Calculated properties

crystal & symmetry & method & reflectance (450 nm) [%] & reflectance (550 nm) [%] & reflectance (633 nm) [%] & reflectance (650 nm) [%] \\
\hline
Y2Rh2Cu & Immm & r²SCAN & 51 & 49 & 49 & 49 \\
Sn₈In₃Sr₃ & Immm, No. 71 & r²SCAN & 67 & 67 & 67 & 68 \\